Simulation summary

With rev-vdW-DF2, we obtain for Rh(CH3C(O)CHC(CH2)O)(C2H4)2 adsorbed on Rh(111) precovered with 15.9 Si per nm² (1.57 nm² cell) a q$_{Bader}$(ads) of -3.52 e, an adsorption-induced work function change of -1.19 eV and an ω$_{max}$ of the adsorbate (harmonic) of 3128 cm-1.
With r2SCAN-D4//ωB97X-D3(BJ), we obtain for the reactant complex of the gas-phase ligand exchange Ru(MeCp)2 + AlH3 → RuH(MeCp) + AlH2(MeCp) (calculated as a singlet) (remark: not checked against measurements) an enthalpy relative to the separated reactants at 298 K of -45.6 kJ/mol.
Calculations on an interstitial N atom in quartz (SiO$_{2}$) in P3$_{2}$21 (charge 0, spin 1/2, about C1 symmetry, nucleus: Si with 4 O at 1.61 Å, 4.23 Å from the atom with the most spin) with PBEsol on HSE06 geometries yield a spin density integrated over the atom's Voronoi cell of 0.000 electrons.
With r2SCAN meta-GGA, we obtain for an In atom (bonded to 6 O at 2.10 to 2.30 Å) in amorphous In-Ga-Zn oxide (In:Ga:Zn = 1:3:2) (defect-free, quenched sample 5) (remark: such values missed their lab check, which had only other elements; a learned potential made the glass) a ¹¹⁵In nuclear quadrupole coupling constant (C_Q) of -147 MHz and a η (EFG) of 0.41.
With r2SCAN on r2SCAN+rVV10 geometries, we obtain for a substitutional Nd atom occupying the Li site at the (11$\bar{2}$0) wall between 180° domains in R3c LiNbO$_{3}$ (Y-type wall, q = +2, defect at (0.25, 0.25, 0.25) in the rhombohedral cell of the paraelectric parent, 82 Å² of wall per defect) (remark: not checked against measurements; uncorrected for its images' field, which can attract the wall) an energy barrier for the domain wall to step through the defect in the easier direction of 0.022 eV, a ΔE‡ of the domain-wall step through the defect, harder direction of 0.052 eV, an overall energy barrier for the domain wall to pass the defect, easier direction of 0.280 eV and an overall energy barrier for the domain wall to pass the defect, harder direction of 0.281 eV.
Calculations on a single N-for-O substitution in an amorphous oxide with cation composition In:Ga:Zn = 2:3:1 (nearest neighbors of the original O atom: Ga (1.86 Å), Zn (2.05 Å), In (2.10 Å), In (2.30 Å)) with HSE06 (relaxed in HSE06) (remark: a learned potential made the glass; not checked against measurements, and a related check on crystals missed; one site in one model) yield a donor ionization energy (+1/0) of 0.29 eV, an E$_{CBM}$ - E(0/-1) of 1.36 eV, an E(+1/-1) - E$_{VBM}$ of 1.75 eV, an E(+1/0) - E$_{VBM}$ of 2.29 eV and an acceptor ionization energy (0/-1) of 1.21 eV.
With r2SCAN+rVV10, we obtain for the reaction MoO2Cl2 → MoOCl2* + O* at a full inhibitor layer of 1-hexyne (bound by BuCCH → C6H9* + ½ H2; 5.9 per nm²) on bare Mo(110) slab (A = 1.54 nm² per cell) (remark: not checked against measurements; the inhibitors move aside, over an unknown barrier) an adsorbed-product state energy with respect to the isolated reactants of -1.46 eV.
With HSE06 hybrid DFT, we obtain for O on N's site next to a vacancy of N in beta-Si3N4 in P63/m (charge -1, spin 1/2, on the N site with 3 Si at a mean 1.73 Å and the N site with 3 Si at a mean 1.74 Å, about Cs symmetry, nucleus: N with 3 Si at 1.68 to 1.73 Å, 3.23 Å from the atom with the most spin, mean of 2 alike) a ¹⁴N principal hyperfine coupling constant (smallest in magnitude) of 1.50 MHz, an intermediate-magnitude principal value of the ¹⁴N hyperfine tensor of 1.60 MHz, a ¹⁴N HFC tensor principal value of greatest magnitude of 2.25 MHz and a core polarisation term of the ¹⁴N isotropic HFCC of -0.12 MHz.
With PBE0-D3(BJ)//ωB97X-D3(BJ), we obtain for the gas-phase reaction Ru(chd)(CO)2 + Si(NH2)(OSiH3)3 → RuH(NHSi(OSiH3)3)(chd)(CO)2 (second reactant: a molecular model of an amino group on oxide; surface modeled: silicon oxynitride; chd: 1,3-cyclohexadiene) (remark: not checked against measurements; the pair has a much lower bound form, so the molecule may stay on the site instead; a species has a lower, rearranged form; the path may end in a higher isomer of the product) a molar reaction enthalpy Δ$_{r}$H at T = 298 K of 2.3 kJ/mol.
Calculations on the gas-phase dissociative electron attachment e⁻ + SiCl2(NCMe) → SiCl(NCMe)⁻ + Cl (NCMe: acetonitrile) with ωB97M-V//ωB97X-D3(BJ) (remark: not checked against measurements) yield a thermodynamic threshold energy at 0 K of 2.69 eV.
Calculations on substitutional Cr in diamond cubic Si (charge -1, spin 3/2, about C3v symmetry, nucleus: Si with 4 Si at 2.36 Å, 3.84 Å from the atom with the most spin, mean of 6 alike) with DD-PBE0 on HSE06 geometries yield a spin density integrated over the atom's Voronoi cell of -0.004 electrons.
Calculations on an In dangling bond with two As and one O back bonds near the interface between HfO$_{2}$ and In-terminated InAs(001) (0.3 Å into the InAs from interface 1, the upper cation-terminated (001) face of InAs against HfO2, total charge 0, reaction: In• + H2O → In-OH + H) with LC-ωPBE (remark: one path at one site in one model; the released atom ends up bonded, not free; an end point may not be fully relaxed; not checked against measurements) yield an initial-state energy relative to the isolated neutral dangling bond and gas-phase H$_{2}$O of -0.34 eV.
With HSE06 on r2SCAN geometries, we obtain for a Ga atom (neighbours O at 1.89, 1.92, 1.98, 2.00 and 2.01 Å; nearest metal Ga at 2.93 Å; 3.21 Å from the defect) at interstitial H (charge +1; as a hydroxyl; nearest metals Ga at 2.4 Å, Ga at 2.5 Å, Ga at 2.6 Å, Ga at 2.7 Å and Ga at 3.2 Å) in non-crystalline Ga$_{2}$O$_{3}$ (remark: such values missed their lab check; a learned potential made the glass; the sign means little, as η is near 1) a NQCC C_Q for Ga-71 of 10.1 MHz and a η (EFG) of 0.92.
Calculations on missing oxygen atom in a low-density amorphous InGaZnO$_{4}$ network of 5.53 g/cm³ (168-atom supercell, sample 8) with HSE06 (relaxed in HSE06) + transition-state theory with r2SCAN prefactors (remark: a learned potential made the glass; not checked against measurements) yield an activation energy for defect diffusion (charge +2, 100–400 °C) of 1.22 eV and a log10 of the Arrhenius prefactor of the diffusivity in cm²/s for charge +2 between 100 and 400 °C of -2.7.
With RPBE on r2SCAN geometries, we obtain for Ru-site Cu in amorphous Ru$_{80}$P$_{20}$ (averaged over sites) (remark: not checked against measurements; a learned potential made the glass; sites were chosen for an easy hop of the host's atom) a defect-pair binding energy with a neighbouring V_Ru (positive: attractive, negative: repulsive) of 0.14 eV and a vacancy-mediated migration barrier into an adjacent Ru vacancy of 0.50 eV.
With r2SCAN+rVV10, we obtain for one Y atom on unsupported perfect graphene (remark: not checked against measurements; assumes that the spin changes freely) a penetration barrier through the sheet from the landing site of 8.83 eV.
Calculations on the gas-phase ion-pair formation e⁻ + iPrCpH → C8H11⁺ (SMILES C[C](C)C1=CC=CC1) + H⁻ + e⁻ (parent molecule: 1-isopropylcyclopentadiene) with r2SCAN-D4//ωB97X-D3(BJ) (remark: not checked against measurements) yield a thermodynamic threshold energy at 0 K of 8.61 eV.
With PBEsol on r2SCAN+rVV10 geometries, we obtain for a polar o-phase (Pca21) HfO$_{2}$ (001) film with 6 layers of metal ions and vacuum on both sides (polar axis c, 1×2 cell, with 2 × (OH⁻ added on the positive face and H⁺ added on the negative face), doped with 1 Ta for Hf and 1 N for O per 52 Å² cell, dopants in the outermost cation layer at the polarization's negative face) (remark: not checked against measurements; includes a lasting rearrangement of the host) a solution energy (taking up monoclinic TaON and giving off monoclinic HfO2) of -0.624 eV per Ta.
With harmonic transition-state theory on rev-vdW-DF2, we obtain for the reaction Ru(Cp)* → Ru* + (Cp)* on Ru(10-11) (remark: this method missed its lab check on barriers; the saddle has no imaginary mode on a rigid slab; the barrier may be too low, as DFT didn't follow the whole path; DFT didn't follow the whole path) a log10(k$_{1}$/s⁻¹), forward step, T = 200 °C of 4.6, a log10(k$_{1}$/s⁻¹), forward step, T = 300 °C of 5.9, a log10(k$_{1}$/s⁻¹), forward step, T = 400 °C of 6.8 and a log10 k$_{b}$ (s⁻¹ per site, unit coverages) at 300 °C of 4.3.
With ωB97M-V//ωB97X-D3(BJ), we obtain for the gas-phase dissociation ScCl3(PH3)⁻ → ScCl2(PH3)⁻ + Cl (remark: not checked against measurements; a ground state's spin is unsure) an energy change on dissociation at 0 K of 5.66 eV.
Calculations on a pair of neutral Si and Br atoms in vacuum (vs. E$_{cm}$, classical scattering on the repulsive part of V(r), lowest state found) with scalar-relativistic LDA (remark: not checked against measurements) yield a momentum-transport cross section for collisions at 100 eV of 3.60 Å², a momentum-transport cross section for collisions at 300 eV of 2.03 Å², a momentum-transport cross section for collisions at 1000 eV of 1.01 Å² and a momentum-transport cross section for collisions at 3000 eV of 0.467 Å².
With r2SCAN+rVV10, we obtain for Ir2/Ag(111) (most favorable lying-down configuration) a d$_{min}$(Ir-Ir) in the cluster of 2.34 Å, a d$_{min}$(Ag_surf) of 2.64 Å, a cluster charge by Bader (QTAIM) partitioning of -0.44 e, a Σm_Hirshfeld over the cluster atoms (spin only) of 3.0 μB and an adhesion energy of the cluster to the support, without cluster relaxation energy (positive = attractive) of 4.80 eV.
With rev-vdW-DF2, we obtain for the reaction CH3C(CH2)NCHC* → CH2C(CH2)NCHC* + H* on Ni-terminated δ-Ni2Si(100) (axes b < a < c) (remark: not checked against measurements; the surface itself rearranges) a reaction energy with each species adsorbed separately of 0.32 eV.
Calculations on an O atom (bonded to 3 Ga; 3.37 Å from the defect) at interstitial H (charge +1; as a hydroxyl; nearest metals Ga at 2.5 Å, Ga at 2.5 Å, Zn at 2.5 Å, Zn at 2.5 Å and Ga at 2.6 Å) in amorphous Ga-Zn oxide (Ga:Zn = 5:1) with r2SCAN meta-GGA (remark: not checked against measurements; a learned potential made the glass; includes a lasting rearrangement of the glass; without the cell's charged background, about 0.2 eV higher per unit of positive charge; with the core hole its sign may differ) yield an initial-state ΔBE(O 1s) vs. the O mean in the defect-free film of 0.04 eV and an O 1s binding energy shift in the initial-state approximation, relative to the same atom without the defect of 0.00 eV.